{"formula": "amorphous Ga2O3", "case": "Ga atom (bonded to 4 O; 3.60 Å from the defect) at interstitial H (charge -1; as H on metal; nearest metals Ga at 1.5 Å, Ga at 2.6 Å, Ga at 2.6 Å, Ga at 2.7 Å and Ga at 3.4 Å)", "xc": "HSE06 on r²SCAN geometries", "remark": "such values missed their lab check; a learned potential made the glass; usually not the lowest form at this charge", "nuclear quadrupole coupling constant C_Q of ⁷¹Ga [MHz]": 11.5}
{"formula": "amorphous Ga-Zn-O with Ga:Zn = 5:1", "case": "Ga atom (bonded to 5 O at 1.79 to 2.28 Å), defect-free quenched configuration #5", "xc": "r²SCAN", "remark": "such values missed their lab check; a learned potential made the glass", "nuclear quadrupole coupling constant C_Q of ⁷¹Ga [MHz]": -18.9, "quadrupolar asymmetry": 0.37}
{"formula": "a-InGaZnO (In:Ga:Zn = 1:4:1)", "case": "Ga atom (bonded to 4 O; 2.73 Å from the defect) at interstitial H (charge +1; as a hydroxyl; nearest metals Ga at 2.3 Å, Ga at 2.4 Å, Ga at 2.7 Å, Ga at 3.0 Å and Ga at 3.0 Å)", "xc": "HSE06 on r²SCAN geometries", "remark": "such values missed their lab check; a learned potential made the glass", "nuclear quadrupole coupling constant C_Q of ⁷¹Ga [MHz]": 22.4}
{"formula": "amorphous In-Ga-O with In:Ga = 3:1", "case": "Ga atom (bonded to 4 O; 3.56 Å from the defect) at interstitial H (charge -1; as a hydroxyl; nearest metals In at 2.6 Å, In at 2.6 Å, In at 2.7 Å, In at 2.7 Å and In at 3.1 Å)", "xc": "LAK on r²SCAN geometries", "remark": "such values missed their lab check; a learned potential made the glass; metals trap two of the electrons, and in HSE06 such forms are almost never as stable as charge +1; includes a lasting rearrangement of the glass", "nuclear quadrupole coupling constant C_Q of ⁷¹Ga [MHz]": 22.2}
{"formula": "amorphous In-Ga-O with In:Ga = 1:2", "case": "Ga atom (bonded to 5 O at 1.85 to 2.04 Å), defect-free quenched configuration #8", "xc": "HSE06 on r²SCAN geometries", "remark": "such values missed their lab check; a learned potential made the glass", "nuclear quadrupole coupling constant C_Q of ⁷¹Ga [MHz]": -12.9}
{"formula": "amorphous Ga-Zn oxide (Ga:Zn = 1:1)", "case": "Ga atom (bonded to 4 O; 3.22 Å from the defect) at interstitial H (charge -1; as H on metal; nearest metals Zn at 1.7 Å, Zn at 1.7 Å, Zn at 2.8 Å, Zn at 3.1 Å and Ga at 3.2 Å)", "xc": "HSE06 on r²SCAN geometries", "remark": "such values missed their lab check; a learned potential made the glass; usually not the lowest form at this charge; the sign means little, as η is near 1", "nuclear quadrupole coupling constant C_Q of ⁷¹Ga [MHz]": -16.6}
{"formula": "amorphous Ga-Zn-O with Ga:Zn = 2:1", "case": "Ga atom (bonded to 5 O; to 4 O without the defect; 3.35 Å from the defect) at interstitial H (charge -1; as H on metal; nearest metals Ga at 1.6 Å, Zn at 1.8 Å, Zn at 3.0 Å, Ga at 3.4 Å and Ga at 3.4 Å)", "xc": "HSE06 on r²SCAN geometries", "remark": "such values missed their lab check; a learned potential made the glass; usually not the lowest form at this charge", "nuclear quadrupole coupling constant C_Q of ⁷¹Ga [MHz]": 12.4}
{"formula": "a-InGaZnO (In:Ga:Zn = 3:2:1)", "case": "Ga atom (bonded to 4 O; 1.73 Å from the defect) at an O vacancy (charge +2; the missing O was bonded to 1 In and 2 Ga; nearest metals Ga at 1.7 Å, In at 2.3 Å, Ga at 2.9 Å, Ga at 3.0 Å and In at 3.5 Å)", "xc": "LAK on r²SCAN geometries", "remark": "such values missed their lab check; a learned potential made the glass", "nuclear quadrupole coupling constant C_Q of ⁷¹Ga [MHz]": -8.8}
{"formula": "a-InGaZnO (In:Ga:Zn = 2:3:1)", "case": "Ga atom (bonded to 4 O at 1.86 to 1.90 Å), defect-free quenched configuration #5", "xc": "r²SCAN", "remark": "such values missed their lab check; a learned potential made the glass; the sign means little, as η is near 1", "nuclear quadrupole coupling constant C_Q of ⁷¹Ga [MHz]": -13.4, "quadrupolar asymmetry": 0.98}
{"formula": "amorphous In-Ga oxide (In:Ga = 1:5)", "case": "Ga atom (bonded to 4 O; to 5 O without the defect; 3.89 Å from the defect) at an O vacancy holding two H (charge 0; as two H on metals; the missing O was bonded to 3 Ga; nearest metals Ga at 2.0 Å, Ga at 2.1 Å, Ga at 2.5 Å, Ga at 3.4 Å and In at 3.5 Å)", "xc": "HSE06 on r²SCAN geometries", "remark": "such values missed their lab check; a learned potential made the glass", "nuclear quadrupole coupling constant C_Q of ⁷¹Ga [MHz]": 28.5}
{"formula": "amorphous In-Ga oxide (In:Ga = 2:1)", "case": "Ga atom (neighbours O at 1.84, 1.86, 1.96 and 2.03 Å; H at 1.75 Å; nearest metal In at 2.97 Å; 1.75 Å from the defect) at an O vacancy holding one H (charge +1; as H on metal; the missing O was bonded to 2 In and 2 Ga; nearest metals Ga at 2.0 Å, In at 2.0 Å, In at 2.2 Å, Ga at 2.5 Å and Ga at 3.7 Å)", "xc": "HSE06 on r²SCAN geometries", "remark": "such values missed their lab check; a learned potential made the glass", "nuclear quadrupole coupling constant C_Q of ⁷¹Ga [MHz]": -10.4, "quadrupolar asymmetry": 0.35}
{"formula": "amorphous In-Ga-Zn oxide (In:Ga:Zn = 5:1:3)", "case": "Ga atom (bonded to 4 O; 3.62 Å from the defect) at an O vacancy (charge +2; the missing O was bonded to 2 In and 2 Zn; nearest metals In at 2.3 Å, In at 2.5 Å, Zn at 2.5 Å, Zn at 2.7 Å and Zn at 2.8 Å)", "xc": "r²SCAN", "remark": "such values missed their lab check; a learned potential made the glass; includes a lasting rearrangement of the glass; the sign means little, as η is near 1", "nuclear quadrupole coupling constant C_Q of ⁷¹Ga [MHz]": 20.3, "quadrupolar asymmetry": 0.93}